Formula, Space group, System, Functional, Remark, Result
interstitial-type H defect near the interface of an orthorhombic HfO2(100) layer on non-crystalline SiO2, -, "1.5 Å from interface 2 in a-SiO2, bonded to 1 O for q = +1 and to 1 Hf + 1 Si for q = -1", r2SCAN meta-GGA, one site in one model; shallow levels aren't counted; its depth differs with its charge, thermodynamically stable charge state at EF = E_VBM of orthorhombic HfO2 1 e; most stable charge state for EF at the conduction band minimum of orthorhombic HfO2 -1 e
amorphous Si3N4 with 4.3 NH2 and 4.3 NH per nm², -, "etch step (*N)SiF3 + H2O(g) → *NH + SiF3(OH)(g) (H2O breaking the last Si-N back bond; once the site has reacted with 2 HF), at the Si that starts bonded to F at 1.58, F at 1.58, F at 1.58 and N at 1.67 Å, whose 1.67 Å bond breaks, 1.16 nm² cell", RPBE//r²SCAN+rVV10, "not checked against measurements; its edge-sharing tetrahedra may be unusually reactive; one patch of a glass that a learned potential made; one site of one small amorphous model; the surface is metastable, as it has a lower form", net energy change from isolated reactants to isolated products -0.16 eV; relative energy of the adsorbed product state (separated reactants = 0) -0.46 eV; desorption energy E_des of the volatile product 0.30 eV
clean Mo(110), -, "Cl atom (bonded to Si, and to Mo of the surface; one of 2 alike) of intact adsorbed SiMeCl3, θ = 0.89 nm⁻²", RPBE ΔSCF on r²SCAN+rVV10 geometries, "not checked against measurements; at best metastable, as a reacted form is lower", "core-level Cl 2p3/2 binding-energy shift (relative to Cl bonded to Si in gaseous SiMeCl3, after adding the adsorbate-free surface's work function) -1.16 eV"
diamond (C), -, "ruthenium on a lattice site, charge-neutral", HSE06 (partly with r²SCAN force constants) + T-matrix, "not checked against measurements; from a small supercell, whose images affect the defect strongly", "lowest resonant phonon-scattering frequency, sharp or broad, from the scattering phase shifts 6.3 THz"
hydroxylated m-HfO2(-111) with 2.3 terminal and 2.3 bridging OH groups per nm², -, "band of the bend of OH bonded to Hf and Mo (the higher in wavenumber of 2 such; one mode per cell) at the reacting site after the step O-MoF5* + H2O → O-MoF4(OH)* + HF (earlier: MoF6 binds at O-H and loses F as HF), slab model with a cell area of 1.3 nm²", r²SCAN+rVV10, "such values missed their lab check in r2SCAN+rVV10; other bonds also changed, which the equation doesn't show; the product may have lower forms", ω_harm 956 cm⁻¹; ω_harm (D in place of H) 745 cm⁻¹
gaseous SiCl2(PMe3), -, name: dichloro(trimethylphosphine)silicon, CCSD(T)//ωB97X-D3(BJ), not checked against measurements, adiabatic electron affinity EA_ad (anion fragments into a weakly bound complex) 0.43 eV; vertical detachment energy (VDE) of the anion as a loosely bound fragment complex 1.68 eV
amorphous indium gallium zinc oxide with an atomic ratio of In:Ga:Zn = 4:1:1, -, "Ga atom (bonded to 4 O at 1.79 to 1.92 Å), defect-free quenched configuration #6", HSE06 on r²SCAN geometries, "such values missed their lab check; a learned potential made the glass; the sign means little, as η is near 1", nuclear quadrupole coupling constant C_Q of ⁷¹Ga -20.1 MHz
gaseous Mg(NH2)(NHtBu), -, name: amido(tert-butylamido)magnesium, ωB97X-D3(BJ), -, min. Mg-N distance (centre to ligand) 1.892 Å; longest Mg(center)–N(ligand) distance 1.897 Å; ∠N–Mg–N 178 degrees
amorphous In-Zn-O with In:Zn = 1:1, -, "O atom (bonded to 1 In and 2 Zn at 1.88 to 2.09 Å), defect-free quenched configuration #7", r2SCAN meta-GGA, such values missed their lab check; a learned potential made the glass, ¹⁷O NMR quadrupolar coupling parameter C_Q 1.99 MHz; quadrupolar asymmetry parameter ηQ 0.29
MgZnO2 (Pmc21) with 6.25% of the Mg sites occupied by Zr (1.3×10²¹ cm⁻³), -, "ordered alloy, neutral dopants in a periodic supercell, undoped r2SCAN lattice parameters, without SOC", LAK on r²SCAN geometries, not checked against measurements, "second Zr d level from the bottom in the conduction band, centroid E − E_VBM 5.94 eV; second-lowest Zr d conduction-band level bottom above the VBM 5.61 eV; second-lowest Zr d CB-level top, E − E_VBM 6.63 eV; fractional occupation of the second-lowest Zr d level in the CB 0.0 %; Zr projection of the second-lowest Zr d-like band in the CB 43 %"
amorphous Ga-Zn oxide (Ga:Zn = 1:2), -, "Zn atom (neighbours O at 1.91, 2.03 and 2.05 Å; H at 1.66 Å; nearest metal Zn at 2.55 Å; 1.66 Å from the defect) at an O vacancy holding two H (charge 0; as two H on metals; the missing O was bonded to 1 Ga and 3 Zn; nearest metals Ga at 1.7 Å, Zn at 2.2 Å, Zn at 2.4 Å, Zn at 2.5 Å and Zn at 3.3 Å)", HSE06 ΔSCF on r²SCAN geometries, not checked against measurements; a learned potential made the glass; includes a lasting rearrangement of the glass, XPS chemical shift ΔEb of the Zn 2p level relative to its mean in the defect-free film 0.31 eV
rutile (TiO2), -, "chromium dopant on a titanium site, charge +1, spin 1/2, about C1 symmetry, nucleus: Ti with 6 O at 1.92 to 2.00 Å, 2.96 Å from the atom with the most spin", PBEsol on HSE06 geometries, -, net unpaired spin inside the atomic Voronoi polyhedron 0.008 electrons
Rh, Fm-3m, "adsorbed C* on the (111) facet, C adsorbed mid-terrace on unreconstructed vicinal (332), coordinated to 1 terrace Rh, close-packed B-type steps (triangular microfacet), terrace width 12.3 Å, one C per 8.0 Å of step", DFT (PBEsol), -, vertical distance above the unrelaxed terrace plane 1.95 Å; closest C-Rh contact 1.68 Å
"Ag at the [1-210](10-13) STGB in hcp Ru (tilt axis [1-210], boundary plane (10-13))", -, 1 solute atom per 0.67 nm², RPBE, the same calculation in r2SCAN missed its lab check, "segregation energy at the most stable site, relative to a substitutional site in bulk Ru (negative = favorable segregation) -0.71 eV"
amorphous indium gallium zinc oxide with an atomic ratio of In:Ga:Zn = 2:3:1, -, "In atom (bonded to 5 O at 2.06 to 2.19 Å), defect-free quenched configuration #3", r2SCAN meta-GGA, "such values missed their lab check, which had only other elements; a learned potential made the glass", ¹¹⁵In nuclear quadrupole coupling constant (C_Q) -197 MHz; quadrupolar asymmetry parameter ηQ 0.43
the reaction SiH2I2* → SiHI2* + H* on Si-terminated NiSi2(111) precovered with 1.7 PF3 per nm², -, 1.15 nm² cell, harmonic transition-state theory on optB88-vdW//rev-vdW-DF2, the same calculation in rev-vdW-DF2 missed its lab check on clean surfaces' barriers; an adsorbed state may be short-lived, "log10 k_fwd (s⁻¹) at 200 °C 6.3; log10 k_fwd (s⁻¹) at 300 °C 7.4; log10 k_fwd (s⁻¹) at 400 °C 8.2; common logarithm of the rate constant of the back reaction in s⁻¹ per site, at 300 °C and unit coverages -1.3"